We ran r2SCAN+rVV10 on a perovskite cell of 8 SrTiO3 units with 4 of its strontium atoms replaced by calcium (one quasi-random cell, (001) film at -2% biaxial strain, space group P42mc, pseudocubic axes a ≤ b) (remark: not checked against measurements; the perovskite cell's tilts and polarity may come from its cation order; for one orientation of the dopants; omits the quantum motion that keeps real SrTiO3 non-polar; includes local shifts around the defects) and found that its average polar displacement of Ti along a is 0.000 Å, its average polar displacement of Ti along b is 0.000 Å and its average polar displacement of Ti along c is 0.219 Å.

We ran RPBE on zirconium at the coincidence-lattice interface of copper (111) with the oxygen-terminated (0001) face of α-quartz SiO2 (0.66 nm² of interface per solute atom, surface cell ratio 4:1, relative rotation 0°, residual SiO2 strain 2.8% / 2.8%) (remark: the same calculation in r2SCAN missed its lab check; an idealized interface, with no sites tried inside the SiO2; the fracture surfaces are metastable; the conductor would break within itself first; the bare oxygen-rich face may have a lower form) and found that its Rice-Wang change in work of separation per solute atom, solute on the Cu fracture surface (negative if embrittling) is 3.52 eV.

When the Cl_O defect in a-In-Zn-O (In/Zn = 1/3) (n-type limit (E_F at the CBM), ½Cl2 and ½O2 reservoirs, O site with pre-defect bonds In–O 2.08, 2.11, 2.35 Å and Zn–O 2.15 Å) is calculated with HISS (remark: a learned potential made the glass; not checked against measurements; one site in one model), the defect formation energy, q = +1 is 1.76 eV.

We ran B3LYP-D4/C-PCM on the third TS of H3PO4-promoted hydrolytic Si–N bond scission in aqueous Si(NHSiH3)(OH)2-NHSiH3 (a molecular model of silicon nitride) (3 further explicit waters, etchant at 1 mol/L, associative path; at this point: H transfer) and found that its Si–N distance to the leaving group is 2.063 Å and its unsigned wavenumber of the imaginary mode is 841 1/cm.

We ran HSE06 on interstitial Cu in bixbyite In2O3 (space group Ia-3) (charge +1) and found that its on-site spring constant k_min of copper in the most compliant direction is 4.4 eV/Å², its on-site force constant of Cu along the intermediate principal axis is 4.4 eV/Å² and its on-site spring constant k_max of copper in the direction of greatest stiffness is 6.1 eV/Å².

We ran scalar-relativistic PBE0 on a free pair of neutral nitrogen and scandium atoms (collision: head-on, energy: CM frame, electronic state: lowest found) (remark: not checked against measurements; the basis may hold a barely bound electron too tightly) and found that its minimum approach distance at an energy of 300 eV is 0.543 Å.

When Sb on Ni's site in amorphous Zr61Ni39 (mean over sites) is calculated with RPBE on r2SCAN geometries (remark: not checked against measurements; a learned potential made the glass; some hops differ from the host atom's; only 2 sites gave a value; sites were chosen for an easy hop of the host's atom), the dopant–vacancy pair binding energy, adjacent Ni vacancy, positive if attractive is 0.14 eV.

When the reaction cyclo[CH(Si)CHCHCHCH]* → (Cp)* + Si* on Sc/Si-terminated ScSi(010) (axes c < a < b) is calculated with harmonic transition-state theory on optB88-vdW//rev-vdW-DF2 (remark: the same calculation in rev-vdW-DF2 missed its lab check on barriers; the saddle has no imaginary mode on a rigid slab), the log10 k_fwd (s⁻¹) at 200 °C is 10.2, the log10 k_fwd (s⁻¹) at 300 °C is 10.6 and the log10 k_fwd (s⁻¹) at 400 °C is 10.8.

We ran r2SCAN + Landauer transport on the fcc Cu(111) / 4 atomic planes of bcc Ta(110) / hcp Ru(0001) junction (listed from the bottom up, matched at 25:18:22 surface cells, strained by up to 1.4%, each crystal's close-packed rows turned from the last one's by 10° then 5°) (remark: this method missed its lab check on sharp joins of pure metals; an idealized interface) and found that its resistance–area product (RA) is 1.85 fΩ m², its R̄ (incident from bottom Cu) is 65.4 %, its mean reflection coefficient for electrons arriving from the top Ru layer is 77.3 % and its Landauer–Büttiker conductance per unit area is 0.3853 ×10¹⁵ S/m².

When the reaction GeH2(g) + H* → GeH3* (insertion in a surface bond) at a surface Ge atom on Ge(001)-2x1:H (2.56 nm² surface cell) is calculated with r2SCAN+rVV10 (remark: not checked against measurements), the precursor-state adsorption energy before reaction (negative = bound) is -1.07 eV and the overall reaction energy, from the separated reactants to the product is -2.41 eV.

We ran r2SCAN with semicore states on an O atom (bonded to 2 In and 2 Zn at 1.85 to 2.25 Å) in amorphous In-Ga-Zn oxide (In:Ga:Zn = 1:3:6) (defect-free, quenched sample 2) (remark: such values missed their lab check; a learned potential made the glass) and found that its nuclear quadrupole coupling constant C_Q of ¹⁷O is 1.74 MHz.

We ran HISS on an interstitial O2 molecule in amorphous In-Zn oxide (In:Zn = 5:1) (at a site beside a void where it rests at charge 0 as a triplet O2 molecule, with O bonded to In at 2.65 Å, and O bonded to In at 2.54 Å) (remark: a learned potential made the glass; not checked against measurements, and a related check on crystals missed; one site in one model) and found that its transition level (0/2−) below E_c is 0.68 eV, its acceptor level (0/−) below E_c is 1.30 eV and its double acceptor level (−/2−) below E_c is 0.07 eV.

When F occupying the oxygen site in amorphous 2:1:3 In-Ga-Zn oxide (charge -1, as a fluoride ion, with two electrons trapped near it, with F bonded to Ga at 1.88 Å, Zn at 2.12 Å) is calculated with r²SCAN (remark: a learned potential made the glass; in a larger cell the conduction band may take its electrons), the largest harmonic vibrational wavenumber with only the defect atoms free to move is 437 1/cm and the q_Bader of that F is -0.80 e.

We ran r2SCAN molecular dynamics on a recoiling N atom in Si3N4 (β-Si3N4 structure, on a threefold axis, bonded to 3 Si, 182-atom cell at 0 K, kicked along [-0.01 0.26 -0.26 -1], 64° from pointing at a bonded neighbour, on a line that passes 1.5 Å from the N atom 2.4 Å ahead) (remark: not checked against measurements) and found that its stored energy of the relaxed damage for a recoil energy of 17.2 eV is 8.38 eV.

We ran RPBE//rev-vdW-DF2 on the reaction SiCl3CH3* → CH3* + SiCl3* on Si-terminated HfSi(210) (axes b < c < a) (remark: only an estimate, as no saddle converged) and found that its E_TS relative to the gas-phase reactant is 1.58 eV.

We ran LAK on r2SCAN geometries on a Zn atom (neighbours O at 1.94, 1.95 and 2.02 Å; nearest metal Zn at 2.76 Å; 1.75 Å from the defect) at an O vacancy (charge +1; the missing O was bonded to 4 Zn; nearest metals Zn at 1.8 Å, Zn at 1.9 Å, Zn at 2.4 Å, Zn at 3.0 Å and Zn at 3.1 Å) in amorphous Ga-Zn mixed oxide with a molar Ga-to-Zn ratio of 1:5 (remark: not checked against measurements; a learned potential made the glass; the isotropic part lacks core polarization; this form is never the stable one in HSE06) and found that its A_iso(⁶⁷Zn) is 213 MHz, its ⁶⁷Zn hyperfine tensor eigenvalue closest to zero is 202 MHz, its principal ⁶⁷Zn HFCC (middle in magnitude) is 203 MHz and its principal ⁶⁷Zn HFCC (largest in magnitude) is 235 MHz.